We ran r²SCAN+rVV10 shifted to the HSE06 gap on C8H19AlCl2N2 [#4] and found that its long-wavelength refractive index is 1.60, its optical dielectric constant is 2.55, its RI at 589 nm is 1.61, its Δn (long-wavelength limit) is 0.013, its Δn(589 nm) is 0.015 and its Abbe number Vd is 59.
When CrTe2I [#12] is calculated with r²SCAN+rVV10 shifted to the HSE06 gap, the long-wavelength refractive index is 3.38, the optical dielectric constant is 11.4, the RI at 589 nm is 3.52, the Δn (long-wavelength limit) is 0.642, the Δn(589 nm) is 1.060 and the direct absorption onset at α = 1 μm⁻¹ is 1.18 eV.
When Cs3InBi2 [#72] is calculated with r²SCAN+rVV10 shifted to the HSE06 gap, the long-wavelength refractive index is 2.97, the optical dielectric constant is 8.84, the RI at 589 nm is 2.96, the Δn (long-wavelength limit) is 0.219, the Δn(589 nm) is 0.505 and the direct absorption onset at α = 1 μm⁻¹ is 0.97 eV.
When PbAt2 [#186] is calculated with r²SCAN+rVV10 shifted to the HSE06 gap, the long-wavelength refractive index is 2.74, the optical dielectric constant is 7.51, the RI at 589 nm is 3.11, the Δn (long-wavelength limit) is 0.010, the Δn(589 nm) is 0.044 and the direct absorption onset at α = 1 μm⁻¹ is 2.50 eV.
When BaLa2Se4 [#62] is calculated with r²SCAN+rVV10 shifted to the HSE06 gap, the long-wavelength refractive index is 2.51, the optical dielectric constant is 6.30, the RI at 589 nm is 2.71, the Δn (long-wavelength limit) is 0.008, the Δn(589 nm) is 0.003 and the direct absorption onset at α = 1 μm⁻¹ is 2.80 eV.
We ran r²SCAN shifted to the HSE06 gap on YWN3 [Pmc21] and found that its long-wavelength refractive index is 2.80, its optical dielectric constant is 7.84, its RI at 589 nm is 2.99, its Δn (long-wavelength limit) is 0.232, its Δn(589 nm) is 0.275 and its direct absorption onset at α = 1 μm⁻¹ is 3.01 eV.
When FrSmO2 [#166] is calculated with r²SCAN shifted to the HSE06 gap, the long-wavelength refractive index is 1.97, the optical dielectric constant is 3.90, the RI at 589 nm is 2.01, the Δn (long-wavelength limit) is 0.075, the Δn(589 nm) is 0.077 and the Abbe number Vd is 34.
When CuHgPdO4 [Imma] is calculated with r²SCAN shifted to the HSE06 gap, the long-wavelength refractive index is 2.73, the optical dielectric constant is 7.47, the RI at 589 nm is 3.12, the Δn (long-wavelength limit) is 0.156, the Δn(589 nm) is 0.203 and the direct absorption onset at α = 1 μm⁻¹ is 2.33 eV.